Simulation summary

Within ωB97M-V//ωB97X-D3(BJ), gaseous C2F5CH2OH (name: 2,2,3,3,3-pentafluoro-1-propanol) is found to have an O 2p character of the added electron's orbital in the dissociated anion of 60 %, a C 2p character of the added electron's orbital in the dissociated anion of 24 %, a F 2p character of the added electron's orbital in the dissociated anion of 9 % and a root-mean-square (RMS) radius of the attached electron's orbital in the fragmented anion of 1.7 Å.